First-principles data

## sapphire (Al₂O₃), Hf replacing Al adjacent to Mg replacing Al, charge +1, spin 1/2, about C1 symmetry, nucleus: O with 3 Al at 1.84 to 2.02 Å and 1 Mg at 2.36 Å, with the most spin
hybrid DFT (HSE06) results
a_iso(¹⁷O): -50.3 MHz
anisotropic part b of the ¹⁷O hyperfine interaction (A∥ = a_iso + 2b): -96.4 MHz
¹⁷O quadrupole coupling constant: -10.3 MHz
asymmetry parameter η: 0.31
site spin magnetisation (Voronoi-cell integration): 0.607 electrons
site-projected net spin of s character (PAW sphere): 0.011 electrons

## baddeleyite-type HfO₂, Rh replacing Hf, charge -2, spin 1/2, about C1 symmetry, nucleus: O with 2 Hf at 1.99 to 2.09 Å and 1 Rh at 2.02 Å, 2.02 Å from the atom with the most spin
hybrid DFT (HSE06) results
a_iso(¹⁷O): -3.67 MHz
anisotropic part b of the ¹⁷O hyperfine interaction (A∥ = a_iso + 2b): -0.62 MHz
¹⁷O quadrupole coupling constant: -3.28 MHz
asymmetry parameter η: 0.29
site spin magnetisation (Voronoi-cell integration): -0.001 electrons
PAW-sphere p spin population of the atom: -0.001 electrons